DFT results

According to PBEsol ΔSCF on r2SCAN+rVV10 geometries, a surface C atom (bonded to 3 H, and to S of the adsorbate; 1.8 Å below the adsorbate-free surface's top heavy atom) beside reacted SOCl2 (turned into CH3Cl2OS (with CH3 from the slab, on Si)) on α-cristobalite SiO2(101) with OSiMe3 and OH coverages of 2.4 and 2.4 nm⁻² (θ = 0.61 nm⁻²) (remark: its lab check passed, but had no case like this; one of several forms of this termination; other products may be lower) has a core-level C 1s binding energy (from the vacuum level of the adsorbate-free surface, calibrated to one measured line) of 290.06 eV.